Simulation summary

Formula, Space group, Method, Calculated energy gap [eV], lab value
ordered In0.5Al0.5N, Pna2_1, evGW0, 3.21, "In0.5Al0.5N (alloy, wurtzite, P63mc): optical gap 2.56 eV (film, sputtered on sapphire, degenerate n-type 10^20-10^21 cm-3, Burstein-Moss shifted)"